Compound & Case & Method & Remark & log10 of the site-normalised net rate (s⁻¹) at 150 °C, parallel reactions not considered & log10 of the site-normalised net rate (s⁻¹) at 250 °C, parallel reactions not considered & log10 of the site-normalised net rate (s⁻¹) at 350 °C, parallel reactions not considered \\
\hline
a-SiO2 (4.1 OH/nm²) & reaction O-H* + Mo(C6H6)2 → O-Mo(C6H6)(C6H6·H)* at a full inhibitor layer of bis(dimethylamino)dimethylsilane (bound by SiMe2(NMe2)2 + H* → SiC4H12N* + C2H7N; 2.1 per nm²), surface cell area 1.45 nm², p = 10 Pa & transition-state theory on ωB97M-V//r2SCAN+rVV10 & not checked against measurements; a structure isn't fully relaxed; one patch of a glass that a learned potential made; the product can fall back, so it assumes a further step that takes 1 s; the slab has a lower form; with estimated vibrations & -26.1 & -23.8 & -22.2 \\